DD-r2SCAN run on zinc oxide, F_O-V_Zn associate, net magnetization 1 μB (q = 0), 0 μB (q = -1) (remark: the carrier changes its orbital on the way; such barriers missed their lab check, and real ones can be far lower) finished: classical capture barrier from the configuration-coordinate curves (electron capture at charge 0) = 0.26 eV, Marcus capture barrier (electron capture at charge 0) = 0.43 eV, Marcus capture barrier (hole capture at charge -1) = 0.05 eV